DFT results

BeZn$_{2}$Se$_{2}$Te [P3m1, No. 156] by MS2 => theoretical VBM–CBM gap 1.82 eV
Ti$_{2}$Si$_{3}$C$_{5}$ [P3m1, No. 156] by DD-r2SCANH => theoretical VBM–CBM gap 1.96 eV
KSnS$_{3}$ [P-1, No. 2], ε$_{biax}$ = -1.5% in the (001) plane by HSE06 => theoretical VBM–CBM gap 2.43 eV
CaZn$_{2}$SeO$_{6}$ [R3, No. 146] by DD-r2SCANH => theoretical VBM–CBM gap 4.78 eV
Y$_{2}$TiNbGe$_{2}$ [P-4m2, No. 115], in the unit cell of Sc$_{2}$TiNbGe$_{2}$ by HSE06 => theoretical VBM–CBM gap 0.00 eV
MoRh [R-3m, No. 166] by PBEsol+DMFT => theoretical VBM–CBM gap 0.00 eV [expt.: MoRh (phase not stated): band gap = 0 eV (a metal, no gap)]
Ni$_{6}$CoSb [P-6m2, No. 187] by r2SCAN => theoretical VBM–CBM gap 0.00 eV
Sc$_{2}$InGaN$_{4}$ [P2/m, No. 10], (001) plane strained biaxially by +2.4%, remaining dimensions unchanged by LDA => theoretical VBM–CBM gap 1.27 eV
InPO$_{4}$ [I-4, No. 82] by HSE12s => theoretical VBM–CBM gap 5.62 eV [expt.: InPO4 (orthorhombic, Cmcm): band gap = 4.5 eV]
Hg$_{4}$STe$_{3}$ [C2/m, No. 12] by HSE03 => theoretical VBM–CBM gap 0.00 eV
SrMgCu2Ag2 [P-3m1] by HSE06 => theoretical VBM–CBM gap 0.00 eV
LuZn2In [Fm-3m] by PBEsol => theoretical VBM–CBM gap 0.00 eV
Mg$_{2}$HgSeTe$_{2}$ [Cm, No. 8] by r2SCAN+rVV10 => theoretical VBM–CBM gap 1.49 eV
InGa$_{2}$AlP$_{4}$ [P3m1, No. 156] by MGGAC => theoretical VBM–CBM gap 2.03 eV
CoNi$_{3}$Cu$_{2}$Sn$_{2}$ [Fmmm, No. 69], P = 3 GPa by AM05 => theoretical VBM–CBM gap 0.00 eV
Pb$_{2}$Zn$_{2}$Se$_{3}$Te [Pm, No. 6] by r2SCAN => theoretical VBM–CBM gap 1.08 eV